When hydrogen at an interstitial site adjacent to lithium at the gallium position in monoclinic Ga₂O₃ (charge 0, spin 1/2, on the Ga site with 4 O at a mean 1.84 Å, about C1 symmetry, nucleus: Li with 4 O at 1.79 to 2.01 Å, part of the defect, 1.9 Å from the atom with the most spin) is calculated with DFT-HSE06, the isotropic ⁷Li hyperfine coupling a is -3.36 MHz, the axial ⁷Li hyperfine coupling b (A∥ = a + 2b) is 2.99 MHz, the net spin on the atom (in its Voronoi cell) is -0.003 electrons and the net p spin on the atom (in its PAW sphere) is -0.001 electrons.